{"formula": "perovskite KNbO3", "case": "(110) film at +2% biaxial strain, space group Cm", "xc": "LDA", "remark": "not checked against measurements; functionals give different space groups; one mode may be slightly unstable", "energy of the strained cell relative to the stress-free cell [meV per formula unit]": 41.2, "average in-plane stress (tensile positive) [GPa]": 5.2}
{"formula": "Ba4Ti3O10 (Ruddlesden-Popper)", "case": "(001) film, 0% biaxial strain, Fmm2", "xc": "LDA", "remark": "not checked against measurements", "energy of the strained cell relative to the stress-free cell [meV per formula unit]": 0.0, "average in-plane stress (tensile positive) [GPa]": 0.0}